Simulation summary

When a neutral Zr-on-Ni antisite (site 3 of 4) in Ni9 Ti1 Zr2 (space group P4/mmm, tetragonal) (calculated in a cell of 48 atoms) is calculated with TM (remark: doubtful: the average over energy may be far from the value at the Fermi level itself, and can even change the other way), the density of states within about 0.4 eV of the Fermi level is 0.344 states/eV per atom. When F substituting for O (3-fold site) in SrCu2O3 (space group Cmmm) (8.33% F) is calculated with GGA-PBEsol, the density of states within about 0.4 eV of the Fermi level is 0.306 states/eV per atom. We ran GGA-PBEsol on O1 Pb4 S7 (space group R3, rhombohedral) and found that its density of states within about 0.4 eV of the Fermi level is 0.426 states/eV per atom. We ran GGA-PBEsol on Co incorporated on the Ru sublattice (site 1 of 2) in nine-layer rhombohedral BaRuO3 (16.7% Co doping) and found that its density of states within about 0.4 eV of the Fermi level is 0.517 states/eV per atom, its spin polarisation near the Fermi level is 4.58 %, its net spin moment of the cell is 2.331 μB and its largest spin moment on one atom is 0.790 μB. We ran HSE on Ge1 Ni1 Zr1 (space group P4/nmm, tetragonal) and found that its density of states within about 0.4 eV of the Fermi level is 0.351 states/eV per atom. When CsCl-type MnRh is calculated with LDA, the density of states within about 0.4 eV of the Fermi level is 0.873 states/eV per atom, the spin polarisation near the Fermi level is 54.45 % and the largest spin moment on one atom is 3.240 μB. In experiments on MnRh (tetragonal CuAu (L1_0) type, P4/mmm), the ordered moment is 2.3 μB (for Mn, 77 K, neutron diffraction). We ran HSE on Ru2 Ta1 Ti3 (space group P4/mmm, tetragonal) and found that its density of states within about 0.4 eV of the Fermi level is 0.484 states/eV per atom. We ran GGA-PBEsol on a neutral Al-on-Ag antisite (site 4 of 4) in Ag2Al (space group Cm) (36-atom cell) and found that its density of states within about 0.4 eV of the Fermi level is 0.272 states/eV per atom. When P incorporated on the N sublattice (next to 2 Fe) in Ca2 Fe1 N2 (space group C2/m, monoclinic) (substitution level 1/12) is calculated with r²SCAN (remark: not the ground state; doubtful: the run may have ended in a false, metastable or unconverged electronic or spin state), the density of states within about 0.4 eV of the Fermi level is 0.247 states/eV per atom, the spin polarisation near the Fermi level is -31.32 %, the net spin moment of the cell is 12.65 μB and the largest spin moment on one atom is 1.967 μB. We ran HSE06+D3(BJ) on Sb substituting for W (next to 6 S) in W3VS7Te (space group P1) (1 in 6) and found that its density of states within about 0.4 eV of the Fermi level is 0.150 states/eV per atom. When a neutral Pt-on-Mg antisite (site 2 of 3) in Al1 Mg5 Pt6 (space group Immm, orthorhombic) (calculated in a cell of 24 atoms) is calculated with SCAN+rVV10, the density of states within about 0.4 eV of the Fermi level is 0.243 states/eV per atom. We ran HSE12s on Au6 Ga1 Mg5 (space group C2/m, monoclinic) (remark: doubtful) and found that its density of states within about 0.4 eV of the Fermi level is 0.278 states/eV per atom. When a neutral vacant O site in La2 O2 Zn1 (space group I4/mmm, tetragonal) (calculated in a cell of 25 atoms) is calculated with HSE, the density of states within about 0.4 eV of the Fermi level is 0.457 states/eV per atom. When Na incorporated on the Hf sublattice in C2 Hf1 Ta3 (space group P-3m1, trigonal) (16.7% Na doping) is calculated with HISS, the density of states within about 0.4 eV of the Fermi level is 0.277 states/eV per atom. When As2 Bi1 Sc4 (space group P2_1/m, monoclinic) is calculated with v2-sregTM, the density of states within about 0.4 eV of the Fermi level is 0.627 states/eV per atom. We ran HSE on a neutral vacant Hf site (site 1 of 2) in C6 Hf3 Nb1 Ta2 (space group P-3m1, trigonal) (calculated in a cell of 36 atoms) and found that its density of states within about 0.4 eV of the Fermi level is 0.191 states/eV per atom.